Computed values

Compound & System & Theory & Remark & Thermochemical threshold energy at 0 K [eV] \\
\hline
dissociative electron attachment to gas-phase HOCO yielding CO$_2$⁻ + H & parent molecule: hydroxyformyl radical & ωB97M-V//ωB97X-D3(BJ) & not checked against measurements & 0.48 \\
gas-phase dissociative ionization e⁻ + GaHMe → GaMe⁺ + H + 2 e⁻ & - & ωB97M-V//ωB97X-D3(BJ) & not checked against measurements & 9.37 \\
the gas-phase dissociative ionization e⁻ + Mg(NCO)2 → Mg(NCO)⁺ + NCO + 2 e⁻ & - & B2GP-PLYP-D3(BJ)//ωB97X-D3(BJ) & not checked against measurements & 12.64 \\
gas-phase dissociative ionization e⁻ + Ir(OMe)2 → Ir(OMe)⁺ + OCH3 + 2 e⁻ & - & B2GP-PLYP-D3(BJ)//ωB97X-D3(BJ) & not checked against measurements; a ground state's spin is unsure & 11.97 \\
gas-phase GeH(NH$_2$)$_2$⁺ production via e⁻ + GeH(NH$_2$)$_3$ → GeH(NH$_2$)$_2$⁺ + NH$_2$ + 2e⁻ & - & B2GP-PLYP-D3(BJ)//ωB97X-D3(BJ) & not checked against measurements & 9.92 \\
gas-phase dissociative ionization e⁻ + Si(SiMe3)F2 → SiF2⁺ + SiMe3 + 2 e⁻ & - & PBE0-D3(BJ)//ωB97X-D3(BJ) & not checked against measurements & 12.17 \\
gas-phase dissociative ionization e⁻ + AlMe2(NEt2) → AlMe(NEt2) + CH3⁺ + 2 e⁻ & - & r²SCAN-D4//ωB97X-D3(BJ) & not checked against measurements & 13.43 \\
dissociative electron attachment to gas-phase GaF$_2$I yielding GaFI⁻ + F & - & B2GP-PLYP-D3(BJ)//ωB97X-D3(BJ) & not checked against measurements & 2.07 \\
gas-phase electron-impact dissociative ionization HfOF$_2$ + e⁻ → O⁺ + HfF$_2$ + 2e⁻ & - & B2GP-PLYP-D3(BJ)//ωB97X-D3(BJ) & not checked against measurements; the spin-orbit correction may lower a closed shell slightly too much & 20.56 \\
the gas-phase dissociative ionization e⁻ + AlMe2(CH2tBu) → AlMe(CH2tBu) + CH3⁺ + 2 e⁻ & - & ωB97M-V//ωB97X-D3(BJ) & not checked against measurements & 13.37 \\
the gas-phase dissociative ionization e⁻ + Ru(CO)2(CNMe) → Ru(CO)2 + CNMe⁺ + 2 e⁻ & CNMe: methyl isocyanide & ωB97M-V//ωB97X-D3(BJ) & not checked against measurements & 13.20 \\
the gas-phase dissociative ionization e⁻ + PbOCl2 → PbOCl⁺ (rearranged) + Cl + 2 e⁻ & - & r²SCAN-D4//ωB97X-D3(BJ) & not checked against measurements & 10.19 \\